reaction AlI3* + CuCl* → AlClI3* + Cu* on Al/Cu-terminated θ-CuAl2(101) by harmonic transition-state theory on optB88-vdW//rev-vdW-DF2 (remark: the same calculation in rev-vdW-DF2 missed its lab check on barriers; the path's real top is probably higher; only an estimate, as no saddle converged; further bonds break past the saddle) → base-10 logarithm of the per-site forward rate constant in s⁻¹ at 200 °C and unit coverages 7.0, base-10 logarithm of the per-site forward rate constant in s⁻¹ at 300 °C and unit coverages 7.9, base-10 logarithm of the per-site forward rate constant in s⁻¹ at 400 °C and unit coverages 8.4, common logarithm of the rate constant of the back reaction in s⁻¹ per site, at 300 °C and unit coverages 11.9